Calculated properties

thermal ALD of Ir on Ir(100) from Ir(CH2CHCH2)(CO)3, then CH3OH, doses: 10 Pa for 2 s then 100 Pa for 10 s, with 5 s purges by a mean-field microkinetic model on optB88-vdW//rev-vdW-DF2 (worse than guessing on published processes) (remark: this model missed its lab check; the precursor already loosens a ligand as it lands; the model has no sink for the precursor's carbon, so any that stays limits growth; no growth of Ir, with solid C favoured; that may be false, as this functional puts deposition too far uphill) -> net Ir atom uptake per ALD cycle at 100 °C 0.00 atoms/nm², net Ir atom uptake per ALD cycle at 200 °C 0.15 atoms/nm²